Relaxed structures from a DFT study of the reaction Si(SiH3)4(g) → Si(SiH3)3* + SiH3* (dissociative adsorption; Si(SiH3)3 goes to the Ge adatom and SiH3 to the Ge rest atom) at an adatom and the nearest rest atom (bare Ge and bare Ge) on clean Ge(111)-2×2 with adatoms

They can include metastable forms and reference structures, such as a clean host or a free molecule. Learned potentials proposed many of the starting structures, and made any amorphous part.

A slab (Ge99H24Si5), relaxed in r2SCAN+rVV10 with the first 36 atoms held:
128
Lattice="13.8573 0 0 6.9286 12.0007 0 0 0 32.5" pbc="T T F"
H 0 0 6
H 6.929 0 6
H 3.464 2 6
H 10.393 2 6
H 6.929 4 6
H 13.857 4 6
H 3.464 6 6
H 10.393 6 6
H 6.929 8.001 6
H 13.857 8.001 6
H 10.393 10.001 6
H 17.322 10.001 6
Ge 0 0 7.54
Ge 6.929 0 7.54
Ge 3.464 2 7.54
Ge 10.393 2 7.54
Ge 6.929 4 7.54
Ge 13.857 4 7.54
Ge 3.464 6 7.54
Ge 10.393 6 7.54
Ge 6.929 8.001 7.54
Ge 13.857 8.001 7.54
Ge 10.393 10.001 7.54
Ge 17.322 10.001 7.54
Ge 2.309 0 8.357
Ge 9.238 0 8.357
Ge 5.774 2 8.357
Ge 12.703 2 8.357
Ge 2.309 4 8.357
Ge 9.238 4 8.357
Ge 5.774 6 8.357
Ge 12.703 6 8.357
Ge 9.238 8.001 8.357
Ge 16.167 8.001 8.357
Ge 5.774 10.001 8.357
Ge 12.703 10.001 8.357
Ge 2.305 0.007 10.807
Ge 5.774 1.999 10.76
Ge 12.71 2 10.807
Ge 2.304 3.992 10.807
Ge 9.234 4.008 10.807
Ge 5.783 6 10.807
Ge 12.702 6 10.76
Ge 9.234 7.993 10.807
Ge 16.162 8.007 10.807
Ge 5.774 10 10.76
Ge 12.711 10 10.808
Ge 16.163 11.992 10.808
Ge 4.631 0.018 11.596
Ge 8.061 1.998 11.595
Ge 4.631 3.979 11.593
Ge 11.56 4.019 11.596
Ge 14.989 5.999 11.596
Ge 4.631 8.019 11.596
Ge 11.56 7.979 11.597
Ge 8.06 9.999 11.596
Ge 18.489 11.979 11.597
Ge 1.154 1.999 11.668
Ge 8.084 6 11.668
Ge 15.013 9.998 11.669
Ge 4.66 0.071 14.047
Ge 8 1.998 14.045
Ge 4.661 3.926 14.042
Ge 11.59 4.074 14.047
Ge 14.927 6 14.047
Ge 11.59 7.925 14.048
Ge 4.66 8.074 14.047
Ge 7.996 10.001 14.047
Ge 18.52 11.925 14.048
Ge 15.009 2.001 14.143
Ge 8.083 6.002 14.142
Ge 15.012 9.999 14.144
Ge 10.395 1.997 14.477
Ge 3.466 5.998 14.474
Ge 10.391 9.996 14.477
Ge 0.004 0.006 15.005
Ge 3.455 1.999 14.995
Ge 6.932 4.006 14.991
Ge 13.861 3.994 15.004
Ge 10.385 5.999 15.003
Ge 6.931 7.993 15.002
Ge 13.861 8.006 15.003
Ge 17.314 10 15.004
Ge 13.861 11.991 14.998
Ge 10.388 2.02 16.868
Ge 17.309 6.02 16.865
Ge 10.384 10.02 16.869
Ge 6.847 0.143 17.498
Ge 3.621 2.013 17.492
Ge 6.843 3.869 17.487
Ge 13.771 4.152 17.508
Ge 10.559 6.011 17.505
Ge 13.767 7.86 17.505
Ge 6.843 8.151 17.505
Ge 17.489 10.01 17.507
Ge 20.696 11.862 17.509
Ge 9.292 0.1 18.024
Ge 12.594 2.007 18.031
Ge 9.285 3.921 18.033
Ge 16.218 4.103 18.026
Ge 5.663 6.006 18.018
Ge 16.214 7.92 18.035
Ge 9.288 8.098 18.027
Ge 12.592 10.003 18.025
Ge 9.287 11.923 18.039
Ge 5.771 2.008 18.722
Ge 12.7 6.005 18.764
Ge 19.63 10.003 18.765
Ge 10.386 2.005 19.462
Ge 3.465 6.001 19.46
Ge 10.395 10.002 19.464
H 7.016 4.484 20.459
H 3.121 2.132 20.646
H 7.789 0.557 21.01
H 12.515 11.576 21.154
Si 6.599 0.383 21.886
Si 6.987 4.263 21.929
Si 3.425 2.597 22.027
H 2.961 4.005 22.162
H 8.384 4.049 22.397
Si 5.692 2.431 22.578
H 6.46 5.497 22.569
H 2.644 1.762 22.979
H 13.953 11.606 23.083
Si 5.771 2.422 24.921
H 5.089 1.211 25.448
H 7.182 2.409 25.388
H 5.101 3.624 25.481

A slab (Ge99H24Si5), relaxed in r2SCAN+rVV10 with the first 36 atoms held:
128
Lattice="13.8573 0 0 6.9286 12.0007 0 0 0 32.5" pbc="T T F"
H 0 0 6
H 6.929 0 6
H 3.464 2 6
H 10.393 2 6
H 6.929 4 6
H 13.857 4 6
H 3.464 6 6
H 10.393 6 6
H 6.929 8.001 6
H 13.857 8.001 6
H 10.393 10.001 6
H 17.322 10.001 6
Ge 0 0 7.54
Ge 6.929 0 7.54
Ge 3.464 2 7.54
Ge 10.393 2 7.54
Ge 6.929 4 7.54
Ge 13.857 4 7.54
Ge 3.464 6 7.54
Ge 10.393 6 7.54
Ge 6.929 8.001 7.54
Ge 13.857 8.001 7.54
Ge 10.393 10.001 7.54
Ge 17.322 10.001 7.54
Ge 2.309 0 8.357
Ge 9.238 0 8.357
Ge 5.774 2 8.357
Ge 12.703 2 8.357
Ge 2.309 4 8.357
Ge 9.238 4 8.357
Ge 5.774 6 8.357
Ge 12.703 6 8.357
Ge 9.238 8.001 8.357
Ge 16.167 8.001 8.357
Ge 5.774 10.001 8.357
Ge 12.703 10.001 8.357
Ge 2.304 0.008 10.808
Ge 5.771 2 10.759
Ge 12.71 2.001 10.806
Ge 2.305 3.993 10.808
Ge 9.233 4.008 10.807
Ge 5.782 6 10.808
Ge 12.704 6.002 10.759
Ge 9.234 7.993 10.808
Ge 16.163 8.009 10.808
Ge 5.775 9.998 10.759
Ge 12.711 10.001 10.808
Ge 16.162 11.994 10.806
Ge 4.63 0.019 11.597
Ge 8.058 2 11.592
Ge 4.631 3.98 11.597
Ge 11.561 4.022 11.592
Ge 14.99 6 11.598
Ge 4.63 8.019 11.597
Ge 11.559 7.98 11.597
Ge 8.061 10 11.597
Ge 18.489 11.978 11.592
Ge 15.01 2 11.669
Ge 8.084 5.999 11.67
Ge 15.012 10.002 11.669
Ge 4.658 0.072 14.048
Ge 7.994 2.001 14.041
Ge 4.66 3.927 14.047
Ge 11.588 4.075 14.042
Ge 14.926 6.002 14.048
Ge 11.589 7.926 14.048
Ge 18.516 8.074 14.048
Ge 7.996 10.002 14.047
Ge 18.519 11.926 14.04
Ge 15.007 2.002 14.144
Ge 8.084 6 14.145
Ge 15.012 10.006 14.144
Ge 10.391 1.997 14.457
Ge 3.463 5.998 14.482
Ge 10.39 9.997 14.482
Ge 13.858 0.007 15.003
Ge 3.452 2 14.995
Ge 6.932 4.006 15.004
Ge 13.857 3.996 15.004
Ge 10.386 5.999 15.005
Ge 6.932 7.993 14.999
Ge 13.863 8.011 14.997
Ge 17.315 10.002 15.004
Ge 13.859 11.997 15.004
Ge 10.39 2.021 16.84
Ge 17.315 6.02 16.874
Ge 10.391 10.022 16.874
Ge 6.845 0.157 17.508
Ge 3.62 2.012 17.491
Ge 6.841 3.86 17.507
Ge 13.768 4.154 17.508
Ge 10.561 6.009 17.509
Ge 13.772 7.871 17.495
Ge 6.846 8.148 17.496
Ge 17.489 10.015 17.506
Ge 20.692 11.863 17.506
Ge 9.296 0.109 18.017
Ge 12.586 2.007 18.021
Ge 9.292 3.911 18.025
Ge 16.214 4.099 18.028
Ge 5.67 6.005 18.03
Ge 16.216 7.925 18.036
Ge 9.291 8.098 18.028
Ge 12.599 10.011 18.032
Ge 9.282 11.923 18.034
Ge 5.754 2.007 18.754
Ge 12.708 6.021 18.756
Ge 5.777 9.997 18.758
Ge 10.394 2.001 19.441
Ge 17.321 6.004 19.463
Ge 10.39 10.006 19.463
H 7.761 0.855 21.225
H 7.743 3.282 21.269
H 12.702 3.685 21.288
H 10.609 4.915 21.28
H 12.7 0.364 21.372
H 17.525 11.159 21.379
Si 8.066 2.056 22.043
Si 11.488 4.019 22.075
Si 11.472 0.074 22.155
Si 10.33 2.063 22.688
H 7.208 2.026 23.259
H 11.909 4.741 23.307
H 18.796 11.391 23.416
Si 10.279 2.112 25.034
H 9.577 3.335 25.504
H 9.563 0.919 25.555
H 11.662 2.117 25.576

A slab (Ge99H24Si5), relaxed in r2SCAN+rVV10 with the first 36 atoms held:
128
Lattice="13.8573 0 0 6.9286 12.0007 0 0 0 32.5" pbc="T T F"
H 0 0 6
H 6.929 0 6
H 3.464 2 6
H 10.393 2 6
H 6.929 4 6
H 13.857 4 6
H 3.464 6 6
H 10.393 6 6
H 6.929 8.001 6
H 13.857 8.001 6
H 10.393 10.001 6
H 17.322 10.001 6
Ge 0 0 7.54
Ge 6.929 0 7.54
Ge 3.464 2 7.54
Ge 10.393 2 7.54
Ge 6.929 4 7.54
Ge 13.857 4 7.54
Ge 3.464 6 7.54
Ge 10.393 6 7.54
Ge 6.929 8.001 7.54
Ge 13.857 8.001 7.54
Ge 10.393 10.001 7.54
Ge 17.322 10.001 7.54
Ge 2.309 0 8.357
Ge 9.238 0 8.357
Ge 5.774 2 8.357
Ge 12.703 2 8.357
Ge 2.309 4 8.357
Ge 9.238 4 8.357
Ge 5.774 6 8.357
Ge 12.703 6 8.357
Ge 9.238 8.001 8.357
Ge 16.167 8.001 8.357
Ge 5.774 10.001 8.357
Ge 12.703 10.001 8.357
Ge 2.307 0.006 10.807
Ge 5.776 1.997 10.761
Ge 12.712 1.998 10.807
Ge 2.307 3.991 10.807
Ge 9.234 4.007 10.808
Ge 5.784 5.999 10.808
Ge 12.704 5.998 10.76
Ge 9.235 7.991 10.808
Ge 16.164 8.007 10.807
Ge 5.776 9.999 10.761
Ge 12.713 9.999 10.807
Ge 16.164 11.992 10.807
Ge 4.632 0.016 11.597
Ge 8.064 1.997 11.596
Ge 4.633 3.977 11.594
Ge 11.561 4.016 11.595
Ge 14.992 5.998 11.596
Ge 4.632 8.017 11.596
Ge 11.561 7.978 11.595
Ge 8.063 9.998 11.597
Ge 18.49 11.978 11.596
Ge 1.157 1.997 11.667
Ge 8.085 5.998 11.671
Ge 15.015 9.998 11.667
Ge 4.663 0.071 14.048
Ge 8.001 1.998 14.046
Ge 4.664 3.923 14.044
Ge 11.591 4.071 14.045
Ge 14.929 5.999 14.046
Ge 11.593 7.924 14.045
Ge 4.662 8.072 14.047
Ge 8.001 9.999 14.048
Ge 18.521 11.925 14.047
Ge 1.156 1.997 14.141
Ge 8.085 6 14.147
Ge 15.015 9.999 14.141
Ge 10.396 1.995 14.48
Ge 3.468 5.995 14.476
Ge 10.396 9.995 14.479
Ge 0.006 0.004 15.002
Ge 3.458 1.997 14.999
Ge 6.934 4.003 15
Ge 13.863 3.989 14.997
Ge 10.389 5.997 15
Ge 6.933 7.993 15.003
Ge 13.864 8.006 14.998
Ge 17.316 9.998 15.002
Ge 13.864 11.991 14.999
Ge 10.382 2.021 16.871
Ge 17.315 6.016 16.867
Ge 10.386 10.016 16.871
Ge 6.842 0.145 17.5
Ge 3.63 2.007 17.5
Ge 6.839 3.857 17.498
Ge 13.777 4.148 17.497
Ge 10.565 6.006 17.498
Ge 13.77 7.862 17.498
Ge 6.845 8.148 17.503
Ge 17.488 10.01 17.505
Ge 20.696 11.863 17.504
Ge 9.289 0.099 18.026
Ge 12.593 2.007 18.026
Ge 9.284 3.923 18.041
Ge 2.364 4.096 18.025
Ge 5.668 6.002 18.019
Ge 16.216 7.918 18.032
Ge 9.292 8.092 18.019
Ge 12.595 10.002 18.029
Ge 9.286 11.918 18.034
Ge 5.771 1.996 18.755
Ge 12.713 6 18.752
Ge 19.63 10.005 18.76
Ge 10.39 2.009 19.464
Ge 3.466 6 19.461
Ge 10.39 9.995 19.466
H 6.994 4.403 20.407
H 10.048 6.117 20.405
H 7.172 7.66 20.437
Si 7.062 4.115 21.864
Si 10.265 5.948 21.866
Si 7.085 7.821 21.914
H 7.823 2.854 22.067
H 10.98 4.666 22.1
H 5.652 7.914 22.298
H 7.766 9.089 22.292
H 5.679 3.936 22.376
H 11.104 7.074 22.352
Si 8.139 5.947 22.835
Si 8.157 5.911 25.165
H 8.865 4.697 25.649
H 6.77 5.892 25.696
H 8.853 7.109 25.699
